First-principles data

Within DFT-HSE06, ordered Mg0.8Zn0.2O in C2/m is found to have a calculated band-gap energy of 5.41 eV.
HgAl2Te4 in I-4 was studied in DFT-HSE06, where its calculated band-gap energy equals 1.96 eV.
Within DFT-r2SCAN, Zr8MnCu in P-3m1 is found to have a mass density of 6.41 g/cm^3, a formation energy with respect to competing phases of 162 meV atom⁻¹, an energy of cohesion of 5.17 eV per atom and a density of states at the Fermi level of 0.87 per eV per atom.
Within derived from HSE06, and from the study of doping limits (r2SCAN+rVV10, against HSE06's band edges), SrAl2Te4 in P4/nbm is found to have a doping-limit window width of 1.94 eV.